Simulation summary

We ran HSE06 (relaxed in HSE06) on H_i defect in amorphous In-Ga oxide, cation ratio In:Ga = 1:2 (180-atom sample no. 6, Fermi level at the conduction band minimum, against ½H2) (remark: a learned potential made the glass; the activation energy is too high, to judge by measurements) and found that its formation energy of the most stable site plus percolation barrier for migration, charge +1 is 0.47 eV.

When the reaction Zn(C2H5)2* → Zn(C2H5)* + C2H5* on Ru(0001) precovered with 15.7 Zn per nm² (1.02 nm² cell) is calculated with r2SCAN+rVV10//rev-vdW-DF2 (remark: the same calculation in rev-vdW-DF2 missed its lab check on clean surfaces' barriers), the reaction barrier measured from the adsorbed reactant is 0.03 eV and the apparent activation barrier, referenced to the gas-phase reactant is -0.75 eV.

When the loss of one F atom from adsorbed MoF₆ to the Mo(321) surface, leaving MoF₅* and F*, at a CO precoverage of 7.2 per nm² (1.11 nm² cell) is calculated with harmonic transition-state theory on r2SCAN+rVV10//rev-vdW-DF2 (remark: the same calculation in rev-vdW-DF2 missed its lab check on clean surfaces' barriers; the layer rearranges into a higher form than its reference, and a lower one may exist; may be too fast, as any rise to the separated fragments isn't counted), the base-10 logarithm of the reaction probability per incident gas molecule at 300 °C, if not blocked by the layer is 0.0.

We ran HSE06-D3(BJ)//r2SCAN+rVV10 on the etch step (*O)2(*SiCl)SiCl + Cl(g) → (*O)(*SiCl)SiCl2 + *O• (Cl• breaking the Si-O back bond, from the Si side; O inserted in two of its back bonds) on Si(100)-(2×1), with one Cl on each dimer atom (1.18 nm² cell) (remark: this method missed its lab check on barriers; a lower path may exist; any barrier to the etchant's arrival is left out; its electronic state is in doubt; other bonds change too; semilocal DFT tends to lower or remove radicals' barriers; the saddle covers only a later part of the step) and found that its forward activation energy, relative to the initial state (IS) is 0.08 eV.

When a pair made of an O self-interstitial and the H interstitial in cubic Y₂O₃ (charge +1, C1 symmetry, local vibrational mode: the highest of 4, mainly a stretch of O-H) is calculated with r2SCAN (remark: the structure may be metastable in r2SCAN), the fraction of the mode's kinetic energy localized on the defect's H atom is 0.94, the squared amplitude of the normalised mass-weighted eigenvector on one O atom at a distance of 0.99 Å from the defect H is 0.06 and the angle between ⟨111⟩ and the displacement of the defect H atom is 10 deg.

When missing oxygen atom in amorphous In-Ga-Zn oxide with In, Ga and Zn in the atomic ratio 1:2:1 (171-atom sample no. 8) is calculated with r2SCAN (remark: a learned potential made the glass; not checked against measurements; the RPA puts such levels lower in energy), the (+2/0) charge transition level below the conduction band minimum, between the most stable site of each charge state is -0.15 eV.

We ran RPBE//r2SCAN+rVV10 on the reaction Ti* + CF3COOH(g) → Ti(CF3COO)* + H* (on O) at a top Ti atom (originally bonded to 5 O) on adsorbate-free anatase TiO₂(101) (1.55 nm² cell) (remark: not checked against measurements) and found that its ligand-uptake reaction energy is -0.29 eV.

We ran PBEsol on HSE06 geometries on a pair made of a N self-interstitial and a N self-interstitial in w-AlN (charge -1, spin 1/2, about C1 symmetry) and found that its summed spin population Σρ(Al) is 0.11 electrons and its summed spin population Σρ(N) is 0.89 electrons.